When the Pt_Pd defect (site 4 of 4) in Pd9ZrY2 (P4/mmm, #123) (1 out of 18) is calculated with SevenNet-0 (machine-learned potential), the substitution energy is -0.31 eV.
We ran MACE-MPA-0+D3(BJ) (machine-learned potential) on Mo2Nb2O11 (R-3m, #166) and found that its elastic constant C44 is 21.29 GPa and its Poisson's ratio (Hill average) is 0.266.
When a two-dimensional (2D) nanosheet of Sn5Mg3O8 (Cmm2, #35) (layer number N = 1) is calculated with SevenNet-0 (machine-learned potential) (remark: doubtful: it includes the strain energy of another functional's geometry), the formation energy is -1.65 eV/atom.
When a (11-20)-oriented surface of Cd3Mg2Se3Te2 (R3m, #160) (6.6-Å-thick slab) is calculated with PBEsol, the surface energy is 0.36 J/m2.